Simulation summary

bare cubic TaN(100), distorted versus amorphous SiO2 with 4.1 OH per nm², initial uptake of methoxo(methyl)bis(methylcyclopentadienyl)hafnium with no inhibitor, precursor supplied at 10 Pa / transition-state theory on optB88-vdW//r2SCAN+rVV10 (no better than guessing on published processes) (remark: r2SCAN+rVV10 missed its lab check on sticking probabilities; first steps on ideal surfaces, not a film's selectivity; one patch of a glass that a learned potential made; the limits are for a further step that takes 1 s or no time; the reference surface relaxed to a lower form; the slab has a lower form; this approach missed its lab check on selectivity; uptake on TaN(100) may be too high) / lower limit of lg(r_TaN(100)/r_SiO2) at 350 °C -2.5 / upper bound of the log10 uptake-rate ratio of TaN(100) to SiO2 at 350 °C 0.1